DFT results

With PBEsol+SOC, we obtain for a neutral Si vacancy in HfPtSi (space group F-43m) (24-atom cell, from the pure elements) a formation energy of 3.91 eV.

Calculations on a neutral Si-on-Ge antisite (site 2 of 2) in Ge2SiN4 (space group Cc) (28-atom cell, from the pure elements) with GGA-PBE yield a formation energy of -2.29 eV.

Calculations on a neutral Ge vacancy (site 6 of 9) in SnGe9 (space group Cm) (30-atom cell, Sn-rich) with GGA-PBE (remark: doubtful) yield a formation energy of 2.33 eV.

With SCAN, we obtain for a neutral Y vacancy in YAl2 (space group No. 227) (Al-rich limit, 24-atom supercell) (remark: doubtful: it includes the strain energy of another functional's geometry) a formation energy of 0.45 eV.

Calculations on a neutral S vacancy (next to 3 Hf) in HfNbS4 (space group P-3m1) (24-atom cell, from the pure elements) with SevenNet-l3i5 (machine-learned potential) (remark: doubtful: it includes the strain energy of another functional's geometry) yield a formation energy of 3.29 eV.

Calculations on a neutral Co-on-vanadium antisite defect in quaternary Heusler VFeCoSi (pure-element reservoirs, 32-atom supercell) with PET-OMat-S (machine-learned potential) yield a formation energy of 0.94 eV.

With SevenNet-0 (machine-learned potential), we obtain for a neutral Cu-on-Al antisite defect in Ru2CoCuAl8 (space group No. 123) (pure-element reservoirs, 24-atom supercell) a formation energy of 0.73 eV.

Calculations on a neutral Si vacancy (site 2 of 4) in CSi7 (space group No. 115) (C-rich limit, 32-atom supercell) with GGA-PBEsol yield a formation energy of 2.44 eV.

Calculations on a neutral N vacancy in ScInAl2N4 (space group I-4) (32-atom cell, from the pure elements) with PET-OMat-S (machine-learned potential) yield a formation energy of 2.85 eV.

With rSCAN, we obtain for a neutral Ge vacancy (site 1 of 2) in SnGeSiN4 (space group No. 6) (pure-element reservoirs, 28-atom supercell) (remark: doubtful: it includes the strain energy of another functional's geometry) a formation energy of 8.83 eV.

Calculations on a neutral Ta vacancy in ordered LiTa0.5Nb0.5O3 (space group No. 146) (pure-element reservoirs, 40-atom supercell) with LDA (remark: doubtful: it includes the strain energy of another functional's geometry) yield a formation energy of 18.80 eV.

Calculations on a neutral O vacancy (3-fold site) in InCu7O4 (space group C2/m) (24-atom cell, from the pure elements) with GGA-PBE yield a formation energy of 2.28 eV.

Calculations on the neutral O interstitial in Ti2CN (space group No. 166) (pure-element reservoirs, 28-atom supercell) with LDA yield a formation energy of 1.70 eV.

Calculations on a neutral Ba vacancy in Ba2ZrTaO6 (space group No. 225) (pure-element reservoirs, 40-atom supercell) with AM05 (remark: doubtful: it includes the strain energy of another functional's geometry) yield a formation energy of 2.35 eV.

With GGA-PBE, we obtain for a neutral In-on-Au antisite (next to 3 Ag, 6 Au and 2 In) in Au3AgIn (space group P3m1) (30-atom cell, from the pure elements) a formation energy of -0.02 eV.

With PET-MAD-S 1.6+D3(BJ) (machine-learned potential), we obtain for a neutral S vacancy in Mo2SSe2Te (space group P3m1) (24-atom cell, from the pure elements) a formation energy of 3.72 eV.

Calculations on a neutral H vacancy (1-fold site) in CsH2PO4 (space group P21/m) (32-atom cell, from the pure elements) with GGA-PBEsol yield a formation energy of 3.15 eV.

With LDA, we obtain for a neutral Mg-on-Zn antisite in MgZnSn2O6 (space group R3) (40-atom cell, from the pure elements) (remark: doubtful: it includes the strain energy of another functional's geometry) a formation energy of -2.69 eV.

Calculations on a neutral C vacancy (next to 6 Nb) in ordered Ta0.5Nb0.5C (space group No. 187) (pure-element reservoirs, 32-atom supercell) with MACE-MPA-0 (machine-learned potential) yield a formation energy of 0.47 eV.

With GGA-PBE, we obtain for a neutral Be-on-Ni antisite defect in Be4NiSi (space group No. 216) (pure-element reservoirs, 24-atom supercell) (remark: doubtful: it includes the strain energy of another functional's geometry) a formation energy of 2.34 eV.

Calculations on a neutral P-on-B antisite defect in B4SbP3 (space group No. 215) (pure-element reservoirs, 32-atom supercell) with PBE+D3 (remark: doubtful: it includes the strain energy of another functional's geometry) yield a formation energy of 2.59 eV.

With LDA, we obtain for a neutral Te interstitial in Cd2Sb2Te5 (space group No. 164) (pure-element reservoirs, 36-atom supercell) (remark: doubtful: it includes the strain energy of another functional's geometry) a formation energy of 1.75 eV.

With GGA-PBE, we obtain for a neutral I vacancy in Sr2H3I (space group No. 164) (pure-element reservoirs, 24-atom supercell) a formation energy of 3.50 eV.

With SevenNet-l3i5 (machine-learned potential), we obtain for a neutral Fe vacancy (next to 2 Co and 6 Fe) in Fe7Co (space group No. 229) (Fe-rich limit, 32-atom supercell) a formation energy of 1.49 eV.

With PET-OMat-S (machine-learned potential), we obtain for a neutral C-on-Si antisite defect (next to 1 C) in CSi3 (space group No. 156) (C-rich limit, 36-atom supercell) a formation energy of 0.23 eV.

Calculations on a neutral Nb-on-W antisite in NbWTe4 (space group P-6m2) (24-atom cell, from the pure elements) with MACE-MPA-0 (machine-learned potential) (remark: doubtful: it includes the strain energy of another functional's geometry) yield a formation energy of -0.94 eV.

With GGA-PBEsol, we obtain for a neutral O vacancy (3-fold site) in ferroelectric orthorhombic ZrO2 (Zr-rich limit, 24-atom supercell) a formation energy of 0.92 eV.

With GGA-PBEsol, we obtain for a neutral Zn-on-Cd antisite defect (site 1 of 2) in ordered Mg0.4Cd0.4Zn0.2Te (space group No. 8) (pure-element reservoirs, 30-atom supercell) a formation energy of 0.02 eV.

Calculations on a neutral B vacancy (site 8 of 8) in W3MoB8 (space group P3m1) (48-atom cell, from the pure elements) with PET-OMat-S (machine-learned potential) yield a formation energy of -0.41 eV.

With LDA, we obtain for a neutral O vacancy in Bi2O2Se (space group No. 139) (pure-element reservoirs, 25-atom supercell) (remark: doubtful: it includes the strain energy of another functional's geometry) a formation energy of 3.64 eV.

Calculations on a neutral W vacancy (site 1 of 2) in ordered W0.5Mo0.5SeTe (space group No. 156) (pure-element reservoirs, 36-atom supercell) with rev-vdW-DF2 (remark: doubtful: it includes the strain energy of another functional's geometry) yield a formation energy of 2.90 eV.

Calculations on a neutral F vacancy (site 2 of 3) in Na5LiF6 (space group No. 164) (pure-element reservoirs, 36-atom supercell) with SevenNet-l3i5 (machine-learned potential) yield a formation energy of 5.31 eV.